Calculated properties

Formula & Case & Functional & Remark & Defect segregation energy with respect to bulk MoSi$_{2}$ (negative = bound) [eV] \\
\hline
diffusion of the interstitial O along the coincidence interface of tetragonal MoSi2(110) with TiN(001) & matched at 6:12 surface cells, rotated by 1.7°, TiN strained by 2.7% and -3.8% & DFT-PBEsol & the same calculation in r2SCAN missed its lab check; an idealized interface & -3.16 \\